Simulation summary

Q: What does PBE0-D3(BJ)//ωB97X-D3(BJ) give for the gas-phase ion-pair formation e⁻ + SiMeF3 → SiMeF2⁺ + F⁻ + e⁻ (remark: not checked against measurements)?
A: The thermochemical reaction threshold ΔE(0 K) is 11.31 eV.

Task: estimate the HSE06+rVV10 on r2SCAN+rVV10 geometries result for one In atom on free-standing monolayer 1H-WSe2 with one W vacancy (where it lands from above, in a periodic sheet of 80 atoms).
Answer: energy of the highest occupied state referenced to the atom-side vacuum level -5.09 eV and absolute LUMO level on the vacuum scale, atom side -4.37 eV

Task: estimate the HSE06 on r2SCAN geometries result for an O atom (bonded to 4 In; 2.85 Å from the defect) at interstitial H (charge -1; as a hydroxyl; nearest metals In at 2.4 Å, In at 2.6 Å, In at 2.6 Å, In at 2.9 Å and In at 3.0 Å) in amorphous indium-zinc oxide (5:1 In:Zn) (remark: such values missed their lab check; a learned potential made the glass; it may ionize in a larger cell; metals trap two of the electrons, and in HSE06 such forms are almost never as stable as charge +1; includes a lasting rearrangement of the glass).
Answer: ¹⁷O C_Q -2.66 MHz

Task: estimate the r2SCAN+rVV10 result for one CH4 molecule in amorphous SiOCN network in which 11% of the atoms are hydrogen (simulation cell Si40O40N18C10H14) (bottleneck in one amorphous cell, ringed by 9 Si, 6 N and 3 O atoms, centred 1.74 Å from the closest atom of the unperturbed matrix, shortest contact d(H–H) = 1.84 Å) (remark: the glass is a bond-switching model).
Answer: length of the jump through the saddle point 5.2 Å, largest net atomic displacement in the glass network on barrier crossing 0.1 Å, E_m of that single hop from its higher-energy site (coarser settings) 1.16 eV and single-jump E_a from the more stable side (coarser settings) 1.65 eV

Q: What does DFT (r2SCAN) give for an O atom (bonded to 1 Ga and 2 Zn; 3.41 Å from the defect) at an O vacancy (charge +2; the missing O was bonded to 2 Ga and 2 Zn; nearest metals Zn at 2.1 Å, Ga at 2.3 Å, Ga at 2.4 Å, Zn at 2.4 Å and Ga at 2.9 Å) in amorphous InGaZnO4 with a low mass density of 5.53 g cm⁻³ (remark: such values missed their lab check; a learned potential made the glass)?
A: The ¹⁷O C_Q is 3.48 MHz and the η (EFG) is 0.76.

Task: estimate the r2SCAN+rVV10 result for a free-standing (01-12) film of 6 cation layers cut from α (corundum, R-3c) Al2O3 (indexed on a 4.8 × 4.8 × 13.0 Å cell, bare) (remark: not checked against measurements).
Answer: effective coordination number in cation layer 1 from the surface, averaged over both faces 4.8, effective coordination number in cation layer 2 from the surface, averaged over both faces 5.8 and effective coordination number in cation layer 3 from the surface, averaged over both faces 5.8

Task: estimate the PBEsol ΔSCF on r2SCAN+rVV10 geometries result for a C atom (in CH3Ga; bonded to 3 H and Ga) of reacted GaMe3 (split into CH3Ga (on Ir) and 2 × CH3 (on Ir)) on Ir(111), with a quarter layer of O in fcc hollows (2×2) (coverage 0.98 per nm²) (remark: not checked against measurements; other products may be lower).
Answer: C 1s XPS chemical shift vs. gas-phase Ga(CH3)3 (C bonded to 3 H and Ga) after adding the surface's pre-adsorption work function -0.15 eV

Q: What does ωB97M-V//ωB97X-D3(BJ) give for the gas-phase dissociative ionization e⁻ + ZnEt(OSiMe3) → Zn(OSiMe3)⁺ (rearranged) + C2H5 + 2 e⁻ (remark: not checked against measurements)?
A: The thermochemical reaction threshold ΔE(0 K) is 9.03 eV.

Task: estimate the LAK on r2SCAN geometries result for an O atom (bonded to 3 Ga and 1 Zn at 1.88 to 2.11 Å) in amorphous 1:4:1 indium-gallium-zinc oxide (quenched sample no. 1, free of defects) (remark: such values missed their lab check; a learned potential made the glass).
Answer: ¹⁷O C_Q -1.81 MHz

Task: estimate the r2SCAN+rVV10 result for trimethylaluminium adsorbed on a full inhibitor layer of bis(dimethylamino)dimethylsilane (bound by SiMe2(NMe2)2 → SiC6H17N2* + ½ H2; 1.9 per nm²), less one molecule per cell, on bare Ru(0001) slab (simulation cell cross-section 1.57 nm²) (remark: not checked against measurements).
Answer: molecular E_ads, negative for exothermic adsorption -2.00 eV

Q: What does binary-encounter-Bethe (BEB) theory on Hartree-Fock orbitals with an ωB97M-V threshold give for gaseous RuCpEt(CO)2 (name: dicarbonyl(cyclopentadienyl)(ethyl)ruthenium) (remark: not checked against measurements; Hartree-Fock's electronic state may differ from DFT's)?
A: The peak value of the total electron ionisation cross-section Q_ion is 25.8 Å² and the peak position of the electron-impact ionization cross section is 81 eV.

Task: estimate the CCSD(T)//ωB97X-D3(BJ) result for the gas-phase ion-pair formation e⁻ + La(vinyl)Cl2 → La(vinyl)Cl⁺ + Cl⁻ + e⁻ (remark: not checked against measurements).
Answer: thermochemical reaction threshold ΔE(0 K) 7.18 eV

Task: estimate the unimolecular rate theory on CCSD(T)//PBE0-D3(BJ) result for gaseous WO2Cl2 (10 Pa partial pressure, N2 buffer gas at 100 Pa) (remark: the same calculation in ωB97M-V missed its lab check on main-group rates).
Answer: log10 of the upper limit to the total single-step unimolecular decomposition rate in s⁻¹ at 100 °C -44.2, log10 of the upper limit to the total single-step unimolecular decomposition rate in s⁻¹ at 200 °C -31.6, log10 of the upper limit to the total single-step unimolecular decomposition rate in s⁻¹ at 300 °C -23.5 and log10 of the upper limit to the total single-step unimolecular decomposition rate in s⁻¹ at 400 °C -17.9

Task: estimate the B3LYP-D4/C-PCM with no outer waters result for the aqueous [Ta(H3SiO4)(OH)4(H2O)] complex (distorted octahedral, singlet, ligand bound by 1 O, protonated at O ×3; ligand, in any protonation state: silicate).
Answer: Ta–O bond distance to the ligand 1.986 Å, shortest Ta–OH bond length 1.916 Å, length of the longest tantalum–hydroxide bond 2.000 Å and Ta–OH2 bond length 2.329 Å

Q: What does PBE0-D3(BJ)//ωB97X-D3(BJ) give for dissociative electron ionisation of an isolated C2HF5 molecule giving neutral C2F5, H⁺ and 2 outgoing electrons (parent molecule: pentafluoroethane)?
A: The thermochemical reaction threshold ΔE(0 K) is 17.81 eV.

Task: estimate the LAK on r2SCAN geometries result for an In atom (neighbours O at 2.11, 2.12, 2.16, 2.19, 2.21 and 2.24 Å; nearest metal In at 3.13 Å; 4.6 Å from the defect) at an O vacancy (charge +1; the missing O was bonded to 2 In and 1 Ga; nearest metals Ga at 1.7 Å, In at 2.2 Å, In at 2.4 Å, Ga at 3.2 Å and Zn at 3.4 Å) in amorphous 3:1:2 indium-gallium-zinc oxide (remark: a learned potential made the glass; it may ionize in a larger cell; this form is never the stable one in HSE06).
Answer: l = 0 component of the spin population in the atom's PAW augmentation sphere 0.002 electrons, p-orbital spin population in the atom's PAW sphere 0.003 electrons and n_d↑ − n_d↓ in the atom's PAW sphere 0.002 electrons

Task: estimate the LAK on r2SCAN geometries result for an In atom (with a share of the trapped electrons; neighbours O at 2.08, 2.09, 2.18 and 2.25 Å; nearest metal In at 3.03 Å; 5.25 Å from the defect) at interstitial H (charge -1; as a hydroxyl; nearest metals In at 2.6 Å, In at 2.6 Å, In at 2.8 Å, In at 2.9 Å and In at 3.0 Å) in amorphous 10:1:1 indium-gallium-zinc oxide (remark: such values missed their lab check, which had only other elements; a learned potential made the glass; it may ionize in a larger cell; metals trap two of the electrons, and in HSE06 such forms are almost never as stable as charge +1; includes a lasting rearrangement of the glass; the sign means little, as η is near 1).
Answer: C_Q(¹¹⁵In) 107 MHz and η (EFG) 0.84

Q: What does transition-state theory on rev-vdW-DF2//r2SCAN+rVV10 give for trichloro(cyclopentadienyl)hafnium adsorbed on silicon (100) surface, 2×1 dimer reconstruction, with one hydrogen atom on each dimer atom (A = 1.18 nm², P = 10 Pa) (remark: not checked against measurements)?
A: The log10(θ) at adsorption-desorption equilibrium for the intact molecule, 250 °C, reactions ignored is -10.1.

Q: What does harmonic transition-state theory on r2SCAN+rVV10//rev-vdW-DF2 give for MoO2Cl* → MoOCl* + O* on the Si-terminated (10-11) surface of hexagonal MoSi2 (remark: the same calculation in rev-vdW-DF2 missed its lab check on barriers; only an estimate, as no saddle converged)?
A: The log10 of the rate constant of the forward reaction in s⁻¹ at 200 °C is 5.7, the log10 of the rate constant of the forward reaction in s⁻¹ at 300 °C is 6.9, the log10 of the rate constant of the forward reaction in s⁻¹ at 400 °C is 7.7 and the 300 °C reverse rate constant per site at unit coverages, log10(k/s⁻¹) is 7.5.

Q: What does DFT (r2SCAN) give for an O atom (bonded to 2 In and 2 Zn; 3.38 Å from the defect) at an O vacancy (charge +2; the missing O was bonded to 2 In and 1 Ga; nearest metals Ga at 2.0 Å, In at 2.0 Å, In at 2.9 Å, In at 3.4 Å and Ga at 3.5 Å) in amorphous 1:2:1 indium-gallium-zinc oxide (remark: not checked against measurements; a learned potential made the glass; includes a lasting rearrangement of the glass; without the cell's charged background, about 0.2 eV higher per unit of positive charge; with the core hole its sign may differ)?
A: The O 1s binding energy shift in the initial-state approximation, relative to the O mean in the pristine film is 0.35 eV and the O 1s BE shift (initial state only, same atom, defective minus pristine) is 0.03 eV.

Q: What does harmonic transition-state theory on optB88-vdW//rev-vdW-DF2 give for CH2OH* → HCHO* + H* on N/Ti-terminated TiN(100) (remark: the same calculation in rev-vdW-DF2 missed its lab check on barriers)?
A: The log10 of the rate constant of the forward reaction in s⁻¹ at 200 °C is 6.2, the log10 of the rate constant of the forward reaction in s⁻¹ at 300 °C is 7.3, the log10 of the rate constant of the forward reaction in s⁻¹ at 400 °C is 8.0 and the 300 °C reverse rate constant per site at unit coverages, log10(k/s⁻¹) is 6.0.

Q: What does DFT (r2SCAN) give for polar orthorhombic (Pca21) Hf0.5Zr0.5O2 with W on 12.5% of the cation sites and compensating vacancies on 6.25% of the cation sites (stress-free, one quasi-random Zr14Hf12W4O64 cell) (remark: the polar phase is strongly distorted)?
A: The mean strain-clamped static permittivity, electronic plus ionic is 27.4, the static k value along the long a-axis at fixed strain is 24.2, the static relative permittivity ε_r along the b axis at constant strain is 26.8 and the static dielectric constant parallel to the polarization axis c at constant strain is 31.3.

Q: What does transition-state theory on rev-vdW-DF2//r2SCAN+rVV10 give for the reaction MeSO3H → O3SMe* + H* (by O-H scission; MeSO3H = methanesulfonic acid) on bare W(110) slab (A = 1.13 nm², P = 10 Pa) (remark: this method missed its lab check on sticking probabilities; a lower, reacted state exists; an upper limit; no saddle was found)?
A: The log10 of the reactive sticking coefficient at 250 °C is 0.0.

Q: What does r2SCAN+rVV10 give for ZrO2 (polar orthorhombic, Pca2_1) with Y on 6.25% of cation sites and O-site vacancies of which 1.56% of O sites are compensating and 1.56% uncompensated (zero stress, one Zr30Y2O62 special quasirandom structure (SQS))?
A: The ECN of Y is 6.4, the average bond distance of Y to its bonded neighbors is 2.258 Å, the ECN of Zr is 6.5, the average bond distance of Zr to its bonded neighbors is 2.143 Å, the ECN of O is 3.4 and the average bond distance of O to its bonded neighbors is 2.147 Å.

Q: What does DFT (r2SCAN) give for the (111) twin boundary in monoclinic HfO2 (remark: not checked against measurements)?
A: The work of separation is 1.89 J m-2.

Task: estimate the DFT (r2SCAN) result for a single N-for-O substitution in an amorphous oxide with cation composition In:Ga:Zn = 5:1:6 (O site, d(Zn–O) = 1.90, 1.93 Å and d(In–O) = 2.09 Å in the defect-free cell) (remark: a learned potential made the glass; not checked against measurements, and a related check on crystals missed; the RPA puts such levels lower in energy; one site in one model).
Answer: (+/−) thermodynamic transition level below the conduction band edge 0.48 eV

Task: estimate the B3LYP-D4/C-PCM with 12 explicit outer waters result for aqueous [AuBr2(H2O)2]⁺ (square planar, singlet).
Answer: av. Au–Br bond distance 2.427 Å, average Au–O distance to the coordinated water molecules 2.068 Å, total number of HBs donated to the outer solvating waters 4 and no. of H-bonds accepted from outer H₂O 1

Q: What does rev-vdW-DF2 give for the reaction CH3CH(CH3)NC(CH3)NC(CH2)CH3* → CH3CH(CH3)NC(CH3)NC(CH2)CH2* + H* on Cu(111)?
A: The breaking C-H bond distance at the TS is 1.64 Å, the magnitude of the TS imaginary frequency with the slab atoms held fixed is 1062 cm-1, the net atomic Bader charges summed over the adsorbate in the transition state is -0.67 e and the ΔZPE‡ (forward) is -0.20 eV.

Task: estimate the DFT-PBEsol result for TiO2 in the rutile structure with Al on 1 of the Ti sites and H on 1 of the interstitial sites in 8 formula units (minimum-energy arrangement among those tried, (110) film, biaxial in-plane strain = -2%, P1, ideal rutile coordinate system with a ≤ b) (remark: not checked against measurements; the cell is polar, so this may be a frozen ferroelectric's response; undoped rutile TiO2 comes out much too soft; includes local shifts around the defects).
Answer: ionic dipole moment per unit volume from formal charges 15.5 μC cm⁻²

Task: estimate the B3LYP-D4/C-PCM result for the second transition state in the aqueous cleavage of the Si-O bond of Si(OSiH3)3-OH (a cluster model of SiO2) by F⁻ with NH4⁺ (3 further explicit waters, etchant at 1 mol/L, its parts already together, associative path; at this point: H transfer) (remark: a structure keeps a stray imaginary mode).
Answer: Si–O_LG distance (LG: leaving group) 1.804 Å and magnitude of the imaginary wavenumber 454 cm-1

Task: estimate the ωB97M-V//ωB97X-D3(BJ) result for the gas-phase dissociation BH3(py)⁻ → BH2(py) + H⁻ (py: pyridine) (remark: not checked against measurements).
Answer: dissociation energy at 0 K 2.75 eV

Q: What does r2SCAN + T-matrix and Boltzmann transport give for Mo_{i} in zinc-blende GaAs [F-43m, no. 216] (zero net charge) (remark: this method missed its lab check)?
A: The phonon thermal conductivity at 300 K and a defect density of 1 × 10¹⁷ cm⁻³ is 42.5 W/mK, the lattice component of the thermal conductivity at 300 K with 1 × 10¹⁸ defects per cm³ is 41.8 W/mK, the 300 K lattice thermal conductivity at a defect density of 1E19 cm-3 is 36.8 W/mK, the 300 K lattice thermal conductivity at a defect density of 1E20 cm-3 is 21.6 W/mK and the phonon heat conductivity for 1 × 10²¹ defects per cubic centimeter at 300 K is 8.85 W/mK.